Computed values

Calculations on Ga2AlP2As (I-4m2) with GGA-PBEsol yield a volume of 21.0 A^3/atom.

Calculations on tetragonal RuCd$_2$ (I4/mcm) with r2SCAN+D3(BJ) yield a volume of 18.8 A^3/atom.

Calculations on tetragonal Gd$_2$AsN (P4/mmm) with r²SCAN yield a volume of 20.8 A^3/atom.

Calculations on monoclinic Na$_2$LaBiTeS$_3$ (Pm) with r2SCAN+rVV10+SOC yield a volume of 26.5 A^3/atom.